First-principles data

Within r2SCAN, for the best-conducting or the mean polarisation, Cu3K2Se3 [P-62m, no. 189] (wavelength: 633, thickness: 10) is found to have a ħω_p of the lowest plasmon (most conductive polarisation or polarisation average) of 1.77 eV.
Within r2SCAN+rVV10, for the best-conducting or the mean polarisation, NaNbS6Ti2 [P-31m, no. 162] is found to have a ħω_p of the lowest plasmon (most conductive polarisation or polarisation average) of 7.46 eV.
cubic perovskite BaNbO3 [Pm-3m] was studied in r2SCAN, for the best-conducting or the mean polarisation, where its ħω_p of the lowest plasmon (most conductive polarisation or polarisation average) equals 2.12 eV.
CsPa2S6 [P4/mmm] was studied in r2SCAN+rVV10, for the best-conducting or the mean polarisation, where its ħω_p of the lowest plasmon (most conductive polarisation or polarisation average) equals 0.92 eV.
PtSr [Cmcm, no. 63] was studied in r2SCAN, for the best-conducting or the mean polarisation, where its ħω_p of the lowest plasmon (most conductive polarisation or polarisation average) equals 6.78 eV.
Within r2SCAN, for the best-conducting or the mean polarisation, CSbTh3 [Cmcm, no. 63] is found to have a ħω_p of the lowest plasmon (most conductive polarisation or polarisation average) of 14.70 eV.
CaIn2Mg [Fm-3m, no. 225] (wavelength: 555, thickness: 10) was studied in PBEsol, for the best-conducting or the mean polarisation, where its ħω_p of the lowest plasmon (most conductive polarisation or polarisation average) equals 11.38 eV.
Sr2CdZn3 [P-6m2] (wavelength: 555, thickness: 10) was studied in PBEsol, for the best-conducting or the mean polarisation, where its ħω_p of the lowest plasmon (most conductive polarisation or polarisation average) equals 10.22 eV.
Within r2SCAN+rVV10, for the best-conducting or the mean polarisation, InGaS [P-3m1] (remark: above a zero of ε1 at 3.24 eV that is too damped to count) is found to have a ħω_p of the lowest plasmon (most conductive polarisation or polarisation average) of 14.45 eV.
NiPbY [Pnma, no. 62] was studied in r2SCAN, for the best-conducting or the mean polarisation, where its ħω_p of the lowest plasmon (most conductive polarisation or polarisation average) equals 13.95 eV.
MgPt4Al4 [I4/mmm] (wavelength: 633, thickness: 10) was studied in PBE, for the best-conducting or the mean polarisation, where its ħω_p of the lowest plasmon (most conductive polarisation or polarisation average) equals 18.71 eV.
Within r2SCAN, for the best-conducting or the mean polarisation, MgPdZn [Pnma, no. 62] is found to have a ħω_p of the lowest plasmon (most conductive polarisation or polarisation average) of 11.37 eV.